DFT results

We ran HSE06 ΔSCF on r2SCAN geometries on a C dopant on a B site adjacent to a N monovacancy (CB–VN) in h-BN in #194 (at the measured lattice, charge 0, atom: B with 2 N at 1.46 to 1.53 Å and 1 B at 1.99 Å, 1.3 Å from the defect) (remark: such values missed their lab check, which had only other elements) and found that its B 1s core-level shift (CLS) referenced to the ideal bulk crystal is -0.26 eV.